MgCd2ZnTe4 [P-42m] by PET-MAD-S 1.6 (machine-learned potential) → bulk modulus 40 GPa
TaMo6Cr [Cm] by MACE-MPA-0 (machine-learned potential) → bulk modulus 294 GPa
Mg3La3Pt2Li [P-62m] by PET-OMat-S (machine-learned potential) → bulk modulus 52 GPa
Hf4Zr2InBi2 [Amm2] by PBEsol → bulk modulus 114 GPa